Calculated properties

r2SCAN+D3(BJ) gives the (11-20) surface of InGaZnO4 (R3m) (8.2 Å film) an electron affinity of 4.31 eV.

DFT-PBE predicts that Br_S (site 2 of 2) in KS (P-62m, hexagonal) (16.7% Br) has a lattice constant a of 8.509 Å, a lattice constant c of 6.167 Å, a mean distance from the doped site to its nearest neighbour of 3.083 Å and a change in volume per atom of 3.186 %.

DFT (r2SCAN) predicts that a neutral Sn-on-Si antisite in SnGe4Si (P3m1) (54-atom cell, from the pure elements) has a defect formation energy of -0.06 eV.

rev-vdW-DF2 predicts that Zn substituting for Al in AgSb2AlTe5 (P3m1) (1 in 4) has a substitution energy of 0.30 eV.

DFT (LDA) predicts that AlBP2 (P-4m2, tetragonal) (remark: doubtful) has a static permittivity of 11.3.

PET-MAD-S 1.6 (machine-learned potential) gives the ordered Hf0.5Ti0.5Ge (010) surface (Amm2, orthorhombic) (7.6 Å film) a surface energy of 1.54 J/m2.

r2SCAN+D3(BJ) predicts that Sb_Sn in SnCdTe3 (R3m, rhombohedral) (14.3% Sb) has a density of states within about 0.4 eV of the Fermi level of 0.496 states/eV per atom.

DFT-PBE gives v_H^0 in Y2H6P3F3 (P321, trigonal) (42-atom cell) a net spin moment of the cell of 1 μB.

PBE+D3(BJ) predicts that a 2D sheet of MgGeBr6 (R3, rhombohedral) (1 layer) (remark: doubtful) has a mean electron mass of 1.00 m_e.

DFT (LDA) gives Al_Ga in GaIn3TeSe3 (P3m1, trigonal) (1 in 4) (remark: doubtful: it includes the strain energy of another functional's geometry) a substitution energy of -0.36 eV.

PET-OMat-S (machine-learned potential) predicts that Sn_W in WHfN2 (P-6m2, hexagonal) (1 in 9) has a substitution energy of 3.66 eV.

BLYP gives MoSSe (C2/m, monoclinic) a hole mass (harmonic mean over directions) of 0.848 m_e.

DFT-PBEsol gives Ti3CN2 (Immm, orthorhombic) a volume of 9.5 Å³/atom.

DFT (r2SCAN) gives v_Pb^0 in PbSi2C3 (P6_3mc, hexagonal) (36-atom cell, from the pure elements) (remark: doubtful: it includes the strain energy of another functional's geometry) a defect formation energy of -0.43 eV.

PET-OMAD-S (machine-learned potential) predicts that v_P^0 in NbPS (Immm, orthorhombic) (30-atom cell, from the pure elements) has a defect formation energy of 1.55 eV.

DFT-PBEsol predicts that Pt substituting for Fe in LiFeP (P4/nmm) (1 in 8) has a density of states within about 0.4 eV of the Fermi level of 0.403 states/eV per atom.

rev-vdW-DF2 predicts that B1 HfN has a density of states within about 0.2 eV of the Fermi level of 0.314 states/eV per atom and a mean Fermi velocity of 10.62 10⁵ m/s.

PET-MAD-S 1.6+D3(BJ) (machine-learned potential) predicts that Ga6In6AsP2Sb9 (P1, triclinic) has a longitudinal speed of sound in a polycrystal of 3.967 km/s, a transverse speed of sound in a polycrystal of 2.211 km/s and an elastic Debye temperature of 238.0 K.

HSE06@PBE predicts that the ferroelectric NbLiO3 (11-20) surface (10.3 Å film) has an ionization energy of 8.14 eV.

DFT-PBE predicts that the orthorhombic ZnGeN2 (100) surface (Pna2_1, orthorhombic) (10.9 Å film) (remark: doubtful: it includes the strain energy of another functional's geometry) has a surface energy of 1.59 J/m2.

DFT-PBE predicts that ZrHfGe2O8 (I-4, tetragonal) has a lattice constant a of 4.906 Å, a lattice constant c of 10.67 Å, a density of 7.022 g/cm³, a mean distance to the nearest neighbour of 1.854 Å and a mean distance from Ge to its 4 nearest neighbours of 1.796 Å.

DFT-PBE predicts that Mo7In (Im-3m, cubic) has an energy of formation of 0.24 eV/atom.

HSE06@PBE predicts that InYGeSiO7 (P1, triclinic) has a computed band gap of 4.83 eV.

SevenNet-l3i5 (machine-learned potential) gives Mo2W (I4/mmm, tetragonal) a volume of 16.0 Å³/atom.

DFT-PBEsol gives Zn2Cd3S3Se2 (R3m, rhombohedral) a volume of 23.7 Å³/atom.

WC gives the orthorhombic MgGeN2 (100) surface (10.9 Å film) an electron affinity of 3.15 eV.

DFT-PBEsol predicts that Ga_i^0 in GaIn3P2As2 (P3m1, trigonal) (32-atom cell) has a largest shift of a host atom of 0.169 Å.

PET-OMat-S (machine-learned potential) predicts that SnGeSb2SeTe4 (Cm, monoclinic) (remark: doubtful: the cell and its end members may not have kept one structure) has an energy of mixing from Ge2Sb2SeTe4 and Sn2Sb2SeTe4 in the Cm structure of 5.671 meV/atom.

PBE+D3(BJ) predicts that a 2D sheet of MoSeTe (P-3m1, trigonal) (1 layer) (remark: doubtful) has an electron affinity of 4.11 eV.

PBE+D3(BJ) predicts that a sheet of Sb4S3Se3 (Pmc21) (2 layers) (remark: doubtful) has an electron affinity of 4.37 eV.

DFT (r2SCAN) predicts that Sc_Ti in NiCoTi2Si8 (Cmmm, orthorhombic) (1 in 4) has a density of states within about 0.4 eV of the Fermi level of 0.338 states/eV per atom.

DFT (LDA) predicts that the CaF2-type CoSi2 (111) surface (15.4 Å film) has a work function of 5.28 eV. Experiment gives CoSi2 (Fm-3m) a work function of 4.4 eV.